First-principles data

HSE predicts that V2IrCu in P4/mmm has a theoretical band-gap energy of 0.0 eV.
GGA-PBEsol predicts that Ba1 Ir2 O6 in P3̄1m has an incompressibility of 95 GPa.
GGA-PBEsol gives ordered TiIn₀.₅Al₀.₅ in I4̄m2 a product of resistivity and electron mean free path, averaged over directions of 30.70 10⁻¹⁶ Ω m², a basal-plane ρλ of 40.74 10⁻¹⁶ Ω m², a c-axis resistivity–mean free path product of 20.57 10⁻¹⁶ Ω m² and an isotropic Poisson ratio (VRH) of 0.298.
HSE predicts that C2 W3 in R3̄c has a cell volume per atom of 12 Å³/atom.